DFT results

Within r2SCAN+rVV10, the reaction Cl* + H* → HCl(g) (recombinative desorption) at two neighbouring top atoms (Si-Cl and Ge-H) on Si(111) surface with all other surface sites capped by H (slab model with a 1.15 nm² lateral cell) (remark: the saddle may be that of another motion) is found to have a R(Cl-H) in the transition-state geometry, new bond of 1.29 Å, a transition-state interatomic distance of the Ge–H bond broken in the reaction of 4.59 Å, a transition-state interatomic distance of the Si–Cl bond broken in the reaction of 2.63 Å and a lower bound on the size of the imaginary frequency along the reaction coordinate at the TS of 152 cm-1. The reaction Cl* + H* → HCl(g) (recombinative desorption) at a threefold atom at the trench's edge and the dimer atom that it bears (Ga-Cl and As-H) on otherwise pristine GaAs(001)-(2×4)β2 (slab model with a 2.55 nm² lateral cell) was studied in r2SCAN+rVV10, where its R(Cl-H) in the transition-state geometry, new bond equals 1.54 Å, its transition-state interatomic distance of the As–H bond broken in the reaction equals 1.85 Å, its transition-state interatomic distance of the Ga–Cl bond broken in the reaction equals 2.47 Å and its lower bound on the size of the imaginary frequency along the reaction coordinate at the TS equals 565 cm-1. Within r2SCAN+rVV10, the reaction Cl* + H* → HCl(g) (recombinative desorption) at neighbouring atoms of two dimers in one row (Si-Cl and Si-H) on otherwise clean Si(001)-2×1 in which one Ga atom sits in the nearest like top site that has no bond to the site (slab model with a 2.36 nm² lateral cell) (remark: the saddle may be that of another motion) is found to have a R(Cl-H) in the transition-state geometry, new bond of 1.29 Å, a transition-state interatomic distance of the Si–H bond broken in the reaction of 3.58 Å, a transition-state interatomic distance of the Si–Cl bond broken in the reaction of 2.84 Å and a lower bound on the size of the imaginary frequency along the reaction coordinate at the TS of 225 cm-1. The reaction Cl* + H* → HCl(g) (recombinative desorption) at neighbouring atoms of two dimers in one row (Si-Cl and Si-H) on otherwise clean Si(001)-2×1 having one Sb atom as dimer partner of the first atom (slab model with a 2.36 nm² lateral cell) was studied in r2SCAN+rVV10 (remark: the saddle may be that of another motion), where its R(Cl-H) in the transition-state geometry, new bond equals 1.34 Å, its transition-state interatomic distance of the Si–H bond broken in the reaction equals 2.25 Å, its transition-state interatomic distance of the Si–Cl bond broken in the reaction equals 3.36 Å and its lower bound on the size of the imaginary frequency along the reaction coordinate at the TS equals 46 cm-1. Within r2SCAN+rVV10, the reaction Cl* + H* → HCl(g) (recombinative desorption) at the two atoms of the upper terrace's last dimer (Si-Cl and Si-H) on otherwise H-passivated Si(001)-2×1 surface with rebonded SB steps (slab model with a 4.73 nm² lateral cell) (remark: a bare dimer is flat rather than buckled in some state) is found to have a R(Cl-H) in the transition-state geometry, new bond of 1.33 Å, a transition-state interatomic distance of the Si–H bond broken in the reaction of 2.40 Å, a transition-state interatomic distance of the Si–Cl bond broken in the reaction of 3.15 Å and a lower bound on the size of the imaginary frequency along the reaction coordinate at the TS of 37 cm-1. Within r2SCAN+rVV10, the reaction Cl* + H* → HCl(g) (recombinative desorption) at neighbouring atoms of two dimers in one row (Si-Cl and Si-H) on Si(001)-(2×1):H with one P atom immediately below the reaction site, which is itself not part of the H coverage (slab model with a 2.36 nm² lateral cell) is found to have a R(Cl-H) in the transition-state geometry, new bond of 1.43 Å, a transition-state interatomic distance of the Si–H bond broken in the reaction of 1.98 Å, a transition-state interatomic distance of the Si–Cl bond broken in the reaction of 3.32 Å and a lower bound on the size of the imaginary frequency along the reaction coordinate at the TS of 30 cm-1. Within r2SCAN+rVV10, the etch step HCl(g) → Cl (on 1 Al and 2 Ni) + H (on 1 Al and 1 Ni) (HCl breaking its H-Cl bond) on clean (110) surface of NiAl (periodic surface cell, 0.92 nm² in area) is found to have a chlorine-hydrogen distance in the transition-state geometry, for the bond that breaks of 1.45 Å and a lower bound on the barrier's imaginary frequency along the reaction coordinate at the transition state of 296 cm-1. Within r2SCAN+rVV10, the reaction Cl* + H* → HCl(g) (recombinative desorption) at neighbouring atoms of two dimers in one row (Si-Cl and Si-H) on otherwise clean Si0.25Ge0.75 (001) surface with its 2×1 reconstruction (slab model with a 2.51 nm² lateral cell) (remark: one random arrangement of the alloy; the saddle may be that of another motion) is found to have a R(Cl-H) in the transition-state geometry, new bond of 1.29 Å, a transition-state interatomic distance of the Si–H bond broken in the reaction of 3.77 Å, a transition-state interatomic distance of the Si–Cl bond broken in the reaction of 2.76 Å and a lower bound on the size of the imaginary frequency along the reaction coordinate at the TS of 201 cm-1. Within r2SCAN+rVV10, the etch step HCl(g) → Cl (on 1 Ti) + H (on 1 O) (HCl splitting its H-Cl bond, starting over Ti and O) on fluorinated anatase TiO2(001), with 4.7 terminal F per nm² (periodic surface cell, 1.28 nm² in area) is found to have a chlorine-hydrogen distance in the transition-state geometry, for the bond that breaks of 1.37 Å and a lower bound on the barrier's imaginary frequency along the reaction coordinate at the transition state of 339 cm-1. Within r2SCAN+rVV10, the reaction Cl* + H* → HCl(g) (recombinative desorption) with one atom from each of two neighbouring top atoms that aren't dimerised (GeH-Cl and GeH-H) on otherwise H-covered Ge(001)-2×1, strained by −3.0% in its plane (2.41 nm² cell) is found to have a R(Cl-H) in the transition-state geometry, new bond of 1.47 Å, a transition-state interatomic distance of the Ge–H bond broken in the reaction of 1.92 Å, a transition-state interatomic distance of the Ge–Cl bond broken in the reaction of 2.85 Å and a lower bound on the size of the imaginary frequency along the reaction coordinate at the TS of 468 cm-1. The etch step HCl(g) → Cl (on 1 Mo) + H (on 2 Mo) (HCl splitting its H-Cl bond, starting over Mo and S) on monolayer MoS2, with one top S in 16 missing (periodic surface cell, 1.40 nm² in area) was studied in r2SCAN+rVV10, where its chlorine-hydrogen distance in the transition-state geometry, for the bond that breaks equals 1.64 Å and its lower bound on the barrier's imaginary frequency along the reaction coordinate at the transition state equals 886 cm-1. The reaction Cl* + H* → HCl(g) (recombinative desorption) at the two atoms of one dimer (Si-Cl and C-H) on clean Si(001)-(2×1) apart from the reaction site (slab model with a 2.36 nm² lateral cell) was studied in r2SCAN+rVV10, where its R(Cl-H) in the transition-state geometry, new bond equals 1.33 Å, its transition-state interatomic distance of the C–H bond broken in the reaction equals 2.06 Å, its transition-state interatomic distance of the Si–Cl bond broken in the reaction equals 3.05 Å and its lower bound on the size of the imaginary frequency along the reaction coordinate at the TS equals 40 cm-1. The reaction Cl* + H* → HCl(g) (recombinative desorption) at the two atoms of one dimer (C-Cl and C-H) on otherwise H-covered diamond(001)-2×1 (slab model with a 1.01 nm² lateral cell) was studied in r2SCAN+rVV10 (remark: the saddle covers only part of the step), where its R(Cl-H) in the transition-state geometry, new bond equals 2.00 Å, its transition-state interatomic distance of the C–H bond broken in the reaction equals 1.13 Å, its transition-state interatomic distance of the C–Cl bond broken in the reaction equals 3.56 Å and its lower bound on the size of the imaginary frequency along the reaction coordinate at the TS equals 68 cm-1.